Calculated properties

Ge2 N8 Si3 Zr1 (Pm, no. 6)
functional: DFT (PBE)
remark: doubtful: the cell and its end members may not have kept one structure
energy of mixing from Ge3Si3N8 and Zr3Si3N8 in the Pm structure: 39.00 meV/atom